Computed values

clean Si0.5Ge0.5(100) p(2x2) slab with tilted dimers, one impact of a neutral 5 eV H atom, normal incidence, impact parameter 0.80 Å to a topmost Ge and 1.81 Å to a second Ge 1.5 Å below the top, T = 0 K, at maximum force on the projectile by r2SCAN molecular dynamics (remark: one trajectory, not a mean) -> force felt by the impacting particle 26.5 eV/Å, separation between the projectile and its nearest Ge neighbour 1.04 Å, depth z of the projectile (z = 0 at the topmost host atom, z > 0 below) -0.66 Å, kinetic energy E_kin of the bombarding particle 2.51 eV